Computed values

compound & symmetry & case & theory & remark & result \\
\hline
Sr5SeS4 & C2/m, monoclinic & Cl replacing S, 4i, frac. coords. 0.4 0 0.1, growth conditions minimizing the defect's E_form & r2SCAN+rVV10 with HSE06 band edges & further charges may be stable & E_form (EF at midgap) -1.40 eV \\
(100) hafnium titanate surface & I4_1md, tetragonal & O termination above HfTiO2, from the bulk band edges & HSE06 & - & electron affinity (EA) 4.22 eV \\